According to DFT (r2SCAN), monoclinic SbVO4 in C2 (remark: doubtful: two programs disagree under PBEsol) has a static relative permittivity of 21.2. At the DFT (PBEsol) level, Na4AuIBrCl in P2/m (+0.8% uniaxial strain along [001]) shows a static relative permittivity of 7.8. According to DFT (r2SCAN), BeZnTe2 in Pmn21 has a static relative permittivity of 9.4. According to DFT (PBEsol), MgSnN2 in I-42d (remark: doubtful) has a static relative permittivity of 10.5. At the DFT (PBEsol) level, trigonal SrZnCdF6 in P312 shows a static relative permittivity of 8.1. According to DFT (PBEsol), monoclinic Nb2O5 in C2/m (uniaxial [100] strain of +1.6%) has a static relative permittivity of 30.6. Experimentally, unstrained Nb2O5 (amorphous) has a static permittivity of 41.4 (ac value). At the DFT (r2SCAN) level, CdAlSbSe in R3m (on the lattice of CdAlSbS) (remark: doubtful) shows a static relative permittivity of 10.3. At the DFT (r2SCAN) level, Ba2Y2O5 in C2/m (-1.5% uniaxial strain along [100]) shows a static relative permittivity of 16.3. According to r2SCAN+D3(BJ)-ATM, rock-salt SrO ((001)-plane biaxial strain: +1.6%) has a static relative permittivity of 18.6. In experiments on unstrained SrO (Fm-3m), the static permittivity is 13. According to DFT (PBEsol), BeCd3S4 in P-43m (+1% biaxial strain in the (001) plane) has a static relative permittivity of 9.5. At the DFT (PBEsol) level, orthorhombic Li2CdSiSe2Te2 in Fmm2 (remark: doubtful) shows a static relative permittivity of 9.6. At the DFT (PBEsol) level, tetragonal ordered BeSn0.5Si0.5P2 in I-4 ((001) biaxial strain, ε∥ = +3%, ε⊥ = 0) (remark: doubtful) shows a static relative permittivity of 12.5. At the DFT (r2SCAN) level, cubic Ca2Ta2O7 in Fd-3m (remark: doubtful: two programs disagree under PBEsol) shows a static relative permittivity of 61.3. Experiment gives Ca2Ta2O7 (monoclinic weberite polytype) a static permittivity of 22.6 (ceramic, microwave frequency, corrected for porosity). At the DFT (r2SCAN) level, tetragonal BaZrN2 in P4/nmm (at a pressure of 8 GPa) shows a static relative permittivity of 24.5. According to DFT (r2SCAN), baddeleyite-type TiO2 in P21/c (+1.5% shear strain between [100] and [010]) has a static relative permittivity of 26.3. Experiment gives unstrained TiO2 (phase not stated) a static permittivity of 85 (at 10 GHz). According to DFT (PBEsol), KHS in P21/m (+2.4% biaxial strain in the (001) plane) has a static relative permittivity of 7.5. At the DFT (PBEsol) level, orthorhombic TiSiO4 in Pmc21 shows a static relative permittivity of 10.4. In experiments on Ti0.5Si0.5O2 (alloy), the static permittivity is 23 (sol-gel film calcined at 600 C, 0.5 kHz to 13 MHz, approximate). According to r2SCAN+D3(BJ)-ATM, tetragonal MgGa2SiN4 in I-42m has a static relative permittivity of 8.9. According to DFT (PBEsol), Sr2PI in P-3m1 has a static relative permittivity of 12.2. At the DFT (r2SCAN) level, tetragonal ordered KLiSe0.5Te0.5 in P4mm (uniaxial [110] strain of +1.2%) shows a static relative permittivity of 8.4. According to DFT (PBEsol), moganite (SiO2) in C2/c (-1.5% biaxial strain in the (100) plane) has a static relative permittivity of 4.7. Experiment gives unstrained SiO2 (amorphous, fused quartz) a static permittivity of 3.78 (at 1 kHz). According to DFT (r2SCAN), cubic LiTaF6 in Fm-3m (constrained to the LiVF6 lattice) has a static relative permittivity of 5.1. According to DFT (PBEsol), tetragonal MgBeGe2As4 in I-4 (constrained to the MgBeGe2P4 lattice) (remark: doubtful) has a static relative permittivity of 14.1. At the DFT (r2SCAN) level, monoclinic ordered SrGaAlTe0.5S3.5 in Cm (uniaxial [100] strain of +1.2%) shows a static relative permittivity of 9.4. According to DFT (r2SCAN), CsKScBiSe4 in P2/m has a static relative permittivity of 20.8. According to r2SCAN+D3(BJ), orthorhombic CsRb2MgBr5 in Immm ((100)-plane biaxial strain: +1.5%) has a static relative permittivity of 6.5. At the r2SCAN+D4 level, rhombohedral ordered In0.4Al0.6As0.6P0.4 in R3m ((0001)-plane biaxial strain: +1%) shows a static relative permittivity of 11.2. According to DFT (r2SCAN), wurtzite MgO has a static relative permittivity of 5.8. Measurements on MgO (phase not stated) find a static permittivity of 9.8 (single crystal, 80 K, at 8 GHz). At the DFT (PBEsol) level, chalcopyrite AgAlS2 in I-42d shows a static relative permittivity of 8.3. At the DFT (PBEsol) level, trigonal KLaSe2 in P-3m1 shows a static relative permittivity of 13.2. At the r2SCAN+D3(BJ) level, rhombohedral SrIn2SnO6 in R-3 shows a static relative permittivity of 8.9. According to DFT (PBEsol), tetragonal Rb2ScCl5 in P4/mmm has a static relative permittivity of 9.5.